First-principles data

[LDA] CrTa₂ [I4/mmm]: incompressibility = 235 GPa
[r²SCAN+rVV10] Ag₂MgSr [P6₃/mmc]: incompressibility = 37 GPa
[r²SCAN+U+rVV10] MnO₆Sn₂ [P4₂/mnm]: incompressibility = 222 GPa
[r²SCAN] lithium metathiogermanate [Cmc2₁]: incompressibility = 37 GPa
[r²SCAN+rVV10] ordered Mg₀.₇₅Hg₀.₂₅Te [P4̄3m]: incompressibility = 40 GPa
[r²SCAN] Ga₃GeTi₁₂ [P6̄m2]: incompressibility = 128 GPa
[r²SCAN] AcHf₂N₃ [P3̄m1]: incompressibility = 190 GPa
[r²SCAN] BiMn₂O₆ [P3̄1m]: incompressibility = 175 GPa
[r²SCAN] Al₈Hf₂Ni [P4/mmm]: incompressibility = 117 GPa
[r²SCAN+rVV10] ordered YTe₀.₅Se₀.₅ [R3m]: incompressibility = 76 GPa
[r²SCAN+U] F₆Mn₂Zn [P4₂/mnm]: incompressibility = 102 GPa
[r²SCAN+rVV10] Mo₇PdSe₁₆ [P1]: incompressibility = 46 GPa
[r²SCAN] KRhSn [P4/nmm]: incompressibility = 25 GPa
[r²SCAN] Mn₃Ni₁₂Ta [Im3̄m]: incompressibility = 194 GPa
[r²SCAN] Tc3Fe9Co [P1]: incompressibility = 202 GPa
[r²SCAN] Al₇Gd₈MoO₂₄ [P1̄]: incompressibility = 203 GPa
[r²SCAN+U] CaNi7Al16O32 [Cm]: incompressibility = 203 GPa
[r²SCAN+rVV10] common salt: incompressibility = 29 GPa; vs expt.: bulk modulus 24 GPa (rock salt)
[r²SCAN] LaO₆PtSb [P312]: incompressibility = 150 GPa
[r²SCAN] AlC₃Ti₄ [P6₃/mmc]: incompressibility = 183 GPa
[r²SCAN] kanonaite (AlMnO₅Si): incompressibility = 135 GPa
[r²SCAN] AlN₁₆Ti₁₅ [Im3̄m]: incompressibility = 295 GPa
[r²SCAN+rVV10] MgPt7Si2 [I4/mmm]: incompressibility = 223 GPa
[r²SCAN+rVV10] In₃Ru [P4₂/mnm]: incompressibility = 99 GPa
[r²SCAN] LaNiSn2 [Cmcm]: incompressibility = 83 GPa
[r²SCAN] Ge₂Ta₃ [P4/mbm]: incompressibility = 205 GPa
[r²SCAN] O₄₈P₁₆Sn₄VZn₃ [P2]: incompressibility = 25 GPa
[r²SCAN] Na2ZrGe2O7 [P-1]: incompressibility = 80 GPa
[r²SCAN+rVV10] CrS₃Si [R3̄]: incompressibility = 43 GPa
[r²SCAN+rVV10] Cu₅Pd₂ [C2/c]: incompressibility = 177 GPa
[r²SCAN] BaP₂ [P2₁/c]: incompressibility = 38 GPa
[r²SCAN+rVV10] BaMgPb₁₁ [C2/m]: incompressibility = 42 GPa